Simulation summary

Q: What does r²SCAN give for LaZn2Al3 (C2/m)?
A: The interband ε2 (0.5 eV) is 98, the interband ε2 (0.75 eV) is 61, the interband ε2 (1 eV) is 50, the interband ε2 (1.25 eV) is 45, the interband ε2 (1.5 eV) is 39 and the interband ε2 (2 eV) is 30.

Q: What does r2SCAN+U give for Mn6SbO12 (R-3)?
A: The magnetic moment is 1.21 μB/atom.

Q: What does r²SCAN give for La3Ni2Pd2Si4 (Immm)?
A: The absorption of a small sphere in water (400 to 700 nm) is 20 μm²/μm³ and the absorption of a small sphere in water (700 to 1350 nm) is 7.7 μm²/μm³.

Q: What does r²SCAN give for Ag3IrF7 (Cm)?
A: The electrons per atom (filled shells, Ag 4d) is 9.9, the band centre from the valence band top (filled shells, Ag 4d) is -1.68 eV, the electrons per atom (filled shells, Ir 5d) is 6.5, the band centre from the valence band top (filled shells, Ir 5d) is -3.32 eV, the electrons per atom (filled shells, F 2p) is 5.6 and the band centre from the valence band top (filled shells, F 2p) is -4.82 eV.